First-principles data

α-quartz SiO2 in P3221, Fe_Si defect, charge -1, spin 5/2, about C2 symmetry, nucleus: O with 2 Si at 1.61 to 1.63 Å, 4.31 Å from the atom with the most spin, mean of 2 alike by DFT-HSE06 => isotropic part of the ¹⁷O hyperfine tensor -0.35 MHz, A_dip(¹⁷O) (A∥ = A_iso + 2A_dip) -0.26 MHz, ¹⁷O CQ -5.06 MHz, asymmetry parameter η 0.28, Voronoi atomic spin population ρ 0.005 electrons, atomic p spin population ρp (PAW sphere) 0.004 electrons